[r²SCAN+rVV10] Nb2Sn3S6Se4 in P3m1: formation energy per atom = -0.72 eV per atom
[SevenNet-0 (machine-learned potential)] NaNdSe2 in R-3m: formation energy per atom = -1.70 eV per atom
[DFT-PBEsol] BaAg2P2 in I4/mmm: formation energy per atom = -0.50 eV per atom
[r²SCAN+rVV10] CuPtNi2Al2 in Amm2: formation energy per atom = -0.51 eV per atom
[PET-OMat-S (machine-learned potential)] Ta2Hf3CrN6 in C2/m: formation energy per atom = -1.08 eV per atom
[BLYP] Mg4Au3In in R-3m: formation energy per atom = -0.54 eV per atom
[BEEF-vdW] Ag2Cu3 in I4/mmm: formation energy per atom = 0.09 eV per atom
[DFT-PBEsol] FeZnZr2O6 in R3: formation energy per atom = -2.46 eV per atom